When a freestanding sheet of ZrSe$_{2}$ (+6% in-plane uniaxial strain perpendicular to the shortest lattice vector, other dimensions fixed) is calculated with r2SCAN, the theoretical smallest direct gap is 1.114 eV.